Within PBE0-D3(BJ)//ωB97X-D3(BJ), the loss of O⁻ from AsO₂Br on gas-phase electron attachment to leave neutral AsOBr (remark: not checked against measurements) is found to have a thermodynamic energy threshold E_thr at 0 K of 1.43 eV.
Within r²SCAN-D4//ωB97X-D3(BJ), the ionizing collision of an electron with a free ReF₃ molecule producing ReF₂ + F⁺ + 2e (remark: not checked against measurements) is found to have a thermodynamic energy threshold E_thr at 0 K of 22.42 eV.
Within r²SCAN-D4//ωB97X-D3(BJ), the loss of Cl⁻ from NCl₃ on gas-phase electron attachment to leave neutral NCl₂ (remark: not checked against measurements) is found to have a thermodynamic energy threshold E_thr at 0 K of -2.28 eV.
the gas-phase ion-pair formation e⁻ + GeMe3(tBu) → GeMe2(tBu)⁺ + CH3⁻ + e⁻ was studied in r²SCAN-D4//ωB97X-D3(BJ) (remark: not checked against measurements), where its thermodynamic energy threshold E_thr at 0 K equals 9.47 eV.